Compound; Case; Theory; Remark; ⁷⁵As isotropic hyperfine coupling constant a_iso [MHz]; b(⁷⁵As) (anisotropic hf term, A∥ = a + 2b) [MHz]
ZB gallium arsenide; arsenic on the gallium site adjacent to boron replacing gallium, charge +1, spin 1/2, about Cs symmetry, nucleus: As with 1 B at 2.13 Å, 2 Ga at 2.51 Å and 1 As at 2.65 Å, with the most spin; r2SCAN on HSE06 geometries; "the isotropic part lacks core polarization; in a test radical the isotropic part was over 25% off the all-electron value"; 292; 94.2